First-principles data

Formula & Space group & Case & Functional & Seebeck coefficient at 300 K and an electron concentration of 10²⁰ cm⁻³ in the constant relaxation time approximation [uV/K] & Constant-relaxation-time thermoelectric power for 10²⁰ holes/cm³ at 300 K [uV/K] \\
\hline
Ta$_3$Rh$_2$IrSn$_3$ & Imm2, #44 & temperature: 300, doping: 20 & a constant relaxation time in r²SCAN with spin-orbit coupling & -98 & 329 \\